DFT results

Calculations on the band of the symmetric Si-Cl stretch of Cl bonded to Si (one mode per cell) at the reacting site after the step SiH2Cl2(g) → SiHCl2* + H* (at the two atoms of one dimer (bare Si and bare Ge)) on clean Si(001)-(2×1) surface (2.4 nm² supercell) with DFT-PBEsol (remark: not checked against measurements; the product may have lower forms; rough, from few k-points) yield an in-plane IR intensity per cell (x + y) of 2.3 km/mol.
Calculations on the band of the rock of CH3 bonded to Si (the highest in wavenumber of 3 such; 2 modes per cell) at the reacting site after the step N-H* + SiMe3Cl → N-SiMe2Cl* + CH4 on (0001) face of beta-Si$_3$N$_4$ carrying 6.0 NH$_2$ sites and 6.0 NH sites per nm² (1.5 nm² supercell) with rev-vdW-DF2 (remark: not checked against measurements; the product may have lower forms) yield an infrared intensity per cell for polarization perpendicular to the surface of 2.6 km/mol.
Calculations on the band of the Hf-O stretch of OH bonded to Hf (mixed with the torsion of OH bonded to Hf; 2 modes per cell) at the reacting site before the step O-H* + HfI4 → O-HfI3* + HI on hydroxylated ($\bar{1}$11) face of monoclinic-phase HfO$_2$ with singly coordinated OH at 2.3 nm⁻² and bridging OH at 2.3 nm⁻² (1.3 nm² supercell) with DFT-PBEsol (remark: not checked against measurements; less sure, as it couples to atoms that were held) yield an infrared intensity per cell for polarization perpendicular to the surface of 49 km/mol.
Calculations on the band of the bend of OH bonded to Hf and Si (mixed with the bend of OH bonded to Si; motion of the slab's own bonds; the higher in wavenumber of 2 such; 2 modes per cell) at the reacting site before the step Hf-O-H* + SiCl4 → Hf-O-SiCl3* + HCl (earlier: HfCl4 binds at O-H and loses Cl as HCl, then H2O replaces the grafted group's Cl with OH, releasing HCl (three times)) on hydroxylated α-cristobalite SiO$_2$(101) (single silanols, 4.9 OH/nm²) (1.6 nm² supercell) with r2SCAN+rVV10 (remark: not checked against measurements) yield an infrared intensity per cell for polarization perpendicular to the surface of 17 km/mol.